Calculated properties

Formula, Symmetry, Method, Result
Cs2Bi8Se13, No. 11, r2SCAN+rVV10, calculated energy band gap 0.8 eV
Hf4CoCuP2, No. 6, r2SCAN, zz component of the Co electric-field-gradient tensor in its principal axis system -4.06 ×10²¹ V/m²; (Vxx − Vyy)/Vzz at the Co site 0.17; magnitude of the Co quadrupole coupling constant 41.3 MHz; max. NQR freq. (Co) 8.82 MHz; zz component of the Cu electric-field-gradient tensor in its principal axis system 3.59 ×10²¹ V/m²; (Vxx − Vyy)/Vzz at the Cu site 0.94